Simulation summary

r2SCAN+rVV10 run on rhombohedral V2Al2S5 (R3m, rhombohedral) finished: total magnetic moment per atom = 0.00 μB per atom
r2SCAN run on TlBaAl3O6 (P-43m) finished: total magnetic moment per atom = 0.00 μB per atom
r2SCAN+U run on monoclinic TiYO3 (Cc, monoclinic) (remark: the magnetic order is undecided) finished: total magnetic moment per atom = 0.07 μB per atom [lab value: TiYO3 (phase not stated): saturation moment per atom = 0.168 μB (4.2 K, b and c are easy axes, magnetization)]
r2SCAN run on cubic PtZrGe (F-43m, cubic) finished: total magnetic moment per atom = 0.00 μB per atom
r2SCAN+U run on trigonal WV2O6 (P321, trigonal) finished: total magnetic moment per atom = 0.44 μB per atom
r2SCAN run on tetragonal AlYO (P4/nmm, tetragonal) finished: total magnetic moment per atom = 0.00 μB per atom
r2SCAN run on rhombohedral SnLaPb2TlSe4S (R3m, rhombohedral) finished: total magnetic moment per atom = 0.00 μB per atom
vdW-DF-cx run on tetragonal Al2Zn2Ge (I4/mmm, tetragonal) finished: total magnetic moment per atom = 0.00 μB per atom
B3LYP run on Ba2ZrTiO6 (Fm-3m) finished: total magnetic moment per atom = 0.00 μB per atom
r2SCAN run on tetragonal Nb4HfBa3O15 (P4bm, tetragonal) finished: total magnetic moment per atom = 0.00 μB per atom
HSEsol run on monoclinic Al2Ga2InSb5 (C2, monoclinic) finished: total magnetic moment per atom = 0.00 μB per atom
r2SCAN run on cubic TiHf7Ba8O24 (Pm-3m, cubic) finished: total magnetic moment per atom = 0.00 μB per atom
r2SCAN run on orthorhombic SnAl2O5 (Pbam, orthorhombic) finished: total magnetic moment per atom = 0.00 μB per atom
r2SCAN run on trigonal Zr2N (P-3m1, trigonal) (remark: the magnetic order is undecided) finished: total magnetic moment per atom = 0.18 μB per atom
HSE06 run on rhombohedral RhAlO3 (R3m, rhombohedral) finished: total magnetic moment per atom = 0.00 μB per atom
r2SCAN run on NiReO4 (P2/c) finished: total magnetic moment per atom = 0.17 μB per atom
r2SCAN+rVV10 run on monoclinic GaHgCsTe3 (C2/c, monoclinic) finished: total magnetic moment per atom = 0.00 μB per atom
r2SCAN run on monoclinic MgSi4N6 (P21/m, monoclinic) finished: total magnetic moment per atom = 0.00 μB per atom
revTPSS run on Nb12ZnSb3 (Fm-3) finished: total magnetic moment per atom = 0.00 μB per atom
r2SCAN+rVV10 run on orthorhombic Ti2CoNdPbSrO9 (Ima2, orthorhombic) (remark: 4f moments left out) finished: total magnetic moment per atom = 0.00 μB per atom
r2SCAN run on monoclinic Nb3Al7Ga4MgO24 (Cm, monoclinic) finished: total magnetic moment per atom = 0.00 μB per atom
r2SCAN+rVV10 run on orthorhombic Ag2PtH2 (Cmcm, orthorhombic) finished: total magnetic moment per atom = 0.00 μB per atom
r2SCAN+rVV10 run on monoclinic AuAgSiSe3 (P21/c, monoclinic) finished: total magnetic moment per atom = 0.00 μB per atom
r2SCAN+rVV10 run on rhombohedral La4Li6Se7 (R-3m, rhombohedral) finished: total magnetic moment per atom = 0.00 μB per atom
r2SCAN+rVV10 run on tetragonal HgTl2SiSe4 (I-42m, tetragonal) finished: total magnetic moment per atom = 0.00 μB per atom
r2SCAN run on monoclinic AlZnNaS3 (Cc, monoclinic) finished: total magnetic moment per atom = 0.00 μB per atom
r2SCAN+rVV10 run on orthorhombic OsWTa8Sb2 (Pmm2, orthorhombic) finished: total magnetic moment per atom = 0.00 μB per atom
r2SCAN+rVV10 run on triclinic Bi5K11O12 (P1, triclinic) finished: total magnetic moment per atom = 0.00 μB per atom
r2SCAN run on hexagonal Ti3SiB4 (P-6m2, hexagonal) finished: total magnetic moment per atom = 0.00 μB per atom
r2SCANh run on trigonal WLa2O6 (P31c, trigonal) finished: total magnetic moment per atom = 0.00 μB per atom
r2SCAN+rVV10 run on cubic (SF3)(BF4) (trifluorosulfonium tetrafluoroborate) (P23, cubic) finished: total magnetic moment per atom = 0.00 μB per atom
r2SCAN+rVV10 run on orthorhombic ZnTiN2 (zinc titanium nitride) (Pna21, orthorhombic) finished: total magnetic moment per atom = 0.00 μB per atom